Calculated properties

Formula; Space group; System; Functional; Result
orthorhombic CoZrGe(100) surface; Pnma, No. 62; 13.0 Å film; DFT-r2SCAN; density of states within about 0.2 eV of the Fermi level 0.681 states/eV per atom
rhombohedral TlDySe2; R-3m, No. 166; -; LDA+U; "density of states within about 0.2 eV of the Fermi level 1.342 states/eV per atom; mean Fermi velocity 1.146 10⁵ m/s; spin polarisation near the Fermi level -84.48 %; largest spin moment on one atom 4.647 μB"
trigonal NbHf3C2Si2; P3m1, No. 156; -; DFT-PBEsol; "density of states within about 0.2 eV of the Fermi level 0.448 states/eV per atom; shear modulus (Hill average) 100.6 GPa; Young's modulus (Hill average) 255.4 GPa; elastic constant C11 273.8 GPa; elastic constant C12 132.0 GPa; elastic constant C13 134.5 GPa"
cubic Mn2NbHf(110) surface; Fm-3m, No. 225; 8.7 Å film; optB88-vdW; "density of states within about 0.2 eV of the Fermi level 1.008 states/eV per atom; spin polarisation near the Fermi level -38.81 %; largest spin moment on one atom 1.861 μB"